* Ta5Pt (Cmmm): MACE-MPA-0 (machine-learned potential) atomic volume 17.8 Å³ per atom
* Pb2SnF8 (C2/m): MS-B86bl electron effective mass m* 0.94 m_0